Simulation summary

The (100) face of CaIrPtSi2 (P4/nmm, #129) (d_slab = 8.2 Å) was studied in r2SCAN+SOC, where its surface formation energy equals 1.58 J m-2.
Within WC, the (110) face of AgTeSe4 (P2/c, #13) (d_slab = 4.0 Å) (remark: doubtful: it includes the strain energy of another functional's geometry) is found to have a surface formation energy of 0.16 J m-2.
Within r2SCAN+SOC, the (100) face of FrGaP (Immm, #71) (d_slab = 5.8 Å) (remark: doubtful: it includes the strain energy of another functional's geometry) is found to have a surface formation energy of 0.64 J m-2.
The (10-10) face of Ti3TaSn2 (P-3m1, #164) (d_slab = 12.1 Å) was studied in PBEsol, where its surface formation energy equals 1.87 J m-2.
Within BEEF-vdW, the (110) face of NbRhCoGa (F-43m, #216) (d_slab = 6.4 Å) (remark: doubtful: it includes the strain energy of another functional's geometry) is found to have a surface formation energy of 1.75 J m-2.
The (110) face of SnCoGe (F-43m, #216) (d_slab = 10.4 Å) was studied in optB88-vdW (remark: doubtful: it includes the strain energy of another functional's geometry), where its surface formation energy equals 0.97 J m-2.
The (11-20) face of V4AlC2P (P-6m2, #187) (d_slab = 4.4 Å) was studied in PBEsol, where its surface formation energy equals 2.94 J m-2.
Within HSE06, the (010) face of ZnGePAs (Cc, #9) (d_slab = 11.8 Å) is found to have a surface formation energy of 0.74 J m-2.
Within AM05, the (101) face of Ti3Mo2Zn (P4/mmm, #123) (d_slab = 12.0 Å) (remark: doubtful: it includes the strain energy of another functional's geometry) is found to have a surface formation energy of 2.58 J m-2.
The (100) surface of KLiZnO2 (C2/m) (9.3 Å film) was studied in PBEsol, where its surface formation energy equals 0.61 J m-2.
Within vdW-DF-cx, the (110) face of Ta3W2Mo (P4/mmm, #123) (d_slab = 4.5 Å) (remark: doubtful: it includes the strain energy of another functional's geometry) is found to have a surface formation energy of 3.40 J m-2.
Within r2SCAN, the (11-20) surface of BaSrPtGe (R3m) (8.8 Å film) is found to have a surface formation energy of 0.61 J m-2.
Within MEAM (force field), the (001) face of V4Pd5 (I4/mmm, #139) (d_slab = 5.5 Å) is found to have a surface formation energy of 2.33 J m-2.
Within r2SCAN, the (010) surface of VRuO3 (P-1) (16.9 Å film) (remark: doubtful) is found to have a surface formation energy of 1.72 J m-2.
The (10-10) face of ScRhAs (P-62m, #189) (d_slab = 22.7 Å) was studied in PBEsol, where its surface formation energy equals 1.79 J m-2.
Within SevenNet-0 (machine-learned potential), the (0001) face of Pd3NiSb8 (R-3, #148) (d_slab = 11.1 Å) is found to have a surface formation energy of 0.45 J m-2.